| Compound | Symmetry | Theory | Density [g/cm³] | Energy relative to competing phases [meV/atom] | Atomization energy per atom [eV/atom] | Density of states at the Fermi level [per eV per atom] |
|---|---|---|---|---|---|---|
| orthorhombic Sn2Al2La3 | Immm, no. 71 | r²SCAN | 5.75 | -5 | 4.41 | 0.41 |